When molecular H₂ at an interstitial site in a-In-Zn-O (In:Zn atomic ratio 1:1) (EF at the conduction band minimum, H₂ gas reservoir, average for sites adjoining voids) is calculated with r²SCAN (remark: a learned potential made the glass; not checked against measurements), the defect formation energy for undissociated H₂ at charge 0 is 0.18 eV.